Computed values

Formula, Case, Theory, Remark, Result
"substrate-free Hf0.5Zr0.5O2 film 5 cation layers thick, cut parallel to the (101) plane of the tetragonal P42/nmc crystal", "indices defined for lattice constants 3.6, 3.6, 5.2 Å, hafnium and zirconium occupying alternate planes, double-sided adsorption with 5 H2O per side in a 45 Å² cell", r2SCAN+rVV10, not checked against measurements; some molecules are loosely bound and turn easily; sensitive to the arrangement of H, "relaxation of the metal-layer spacing d_1,2 compared with the bulk crystal (first layer on the side with the higher vacuum energy level) 1.9 %; relaxation of the metal-layer spacing d_2,3 compared with the bulk crystal (first layer on the side with the higher vacuum energy level) 1.0 %; relaxation of the metal-layer spacing d_3,4 compared with the bulk crystal (first layer on the side with the higher vacuum energy level) 0.7 %; relaxation of the metal-layer spacing d_4,5 compared with the bulk crystal (first layer on the side with the higher vacuum energy level) 1.2 %"
"slab model of the antipolar orthorhombic Pbca HfO2 (211) surface (free-standing, 5 cation layers)", "indices referred to a 10.0 × 5.2 × 5.0 Å cell, in-plane lattice parameters optimized, as-cut areas used, clean surfaces", r2SCAN+rVV10, this method missed its lab check, "percentage change from bulk in the separation of cation layers 1 and 2 (labelled from the surface inwards, mean of upper and lower faces) 1.4 %; percentage change from bulk in the separation of cation layers 2 and 3 (labelled from the surface inwards, mean of upper and lower faces) 1.2 %"